Calculated properties

When a spinel MnSc2S4(111) slab (terminated by half a plane of Sc, with Mn and 3 S beneath) is calculated with r2SCAN, the surface relaxation Δz of the outer Sc atoms (relative to the slab center, outward positive) is -0.43 Å.
When the vacancy–N complex (V_Mg–N_O) in rock-salt magnesia is calculated with HSE06 (remark: N_O–v_Mg can rearrange into a lower defect), the (+/-) thermodynamic transition level above the valence band edge is 2.01 eV, the (+/-) thermodynamic transition level below the conduction band edge is 4.53 eV, the (-/2-) thermodynamic transition level above the valence band edge is 2.25 eV, the (-/2-) thermodynamic transition level below the conduction band edge is 4.29 eV, the (2-/3-) thermodynamic transition level above the valence band edge is 4.38 eV and the (2-/3-) thermodynamic transition level below the conduction band edge is 2.16 eV.
When the Y–N complex (Y_Al–N_O) in sapphire (aluminum oxide) is calculated with PBE0 (remark: the host may rearrange around N_O–Y_Al(+3)), the (3+/+) thermodynamic transition level above the valence band edge is 1.50 eV.
When a tungsten dinitride(111) slab in Fd-3m (terminated by half a plane of N, with W beneath, from the bulk band edges) is calculated with HSE06, the ionization energy is 6.5 eV.